First-principles data

With r²SCAN, we obtain for the (001) face of Tb4Fe3B6 (C2/m) (terminated by a half-occupied layer of Fe, with 2 Tb beneath) (remark: 4f moments left out) a moment within spheres of topmost atoms (Fe) of 2.96 μB.
Calculations on the (10-11) face of CuGeO3 (R-3) (Cu-terminated, with 2 O beneath) with r²SCAN yield a moment within spheres of topmost atoms (Cu) of 0.53 μB.
Calculations on the (131) face of Ca5VO6 (C2/m) (Ca5VO6-terminated, with Ca5VO6 beneath) with r2SCAN+U yield a moment within spheres of topmost atoms (V) of 2.22 μB.
Calculations on the (111) face of Cs3TiCl6 (C2/c) (Cs-terminated, with Cs and Cl beneath) with r2SCAN+U+rVV10 yield a moment within spheres of topmost atoms (Ti) of 0.83 μB.
Calculations on the (01-11) face of Fe2ScF9 (P-3m1) (terminated by a half-occupied layer of F, with Fe2ScF6 beneath) with r2SCAN+U yield a moment within spheres of topmost atoms (Fe) of 3.91 μB.
Calculations on the (010) face of ScVPt2Sn2 (Pmn2_1) (VPtSn-terminated, with Pt beneath) with r²SCAN yield a moment within spheres of topmost atoms (V) of 2.24 μB.
With r²SCAN, we obtain for the (10-10) face of CaLa5In3 (P-62m) (La2In-terminated, with CaLaIn beneath) a moment within spheres of topmost atoms (La) of 0.30 μB.
With r2SCAN+U, we obtain for the (0001) surface of FePtSbO6 (P-31c) (ending in half a plane of Fe over 3 O) a moment within spheres of topmost atoms (Fe) of 3.84 μB.